Computed values

cerium oxytelluride (Ce2O2Te) (space group I4/mmm, #139) | PBE+D3(BJ) | enthalpy of formation -2.86 eV/atom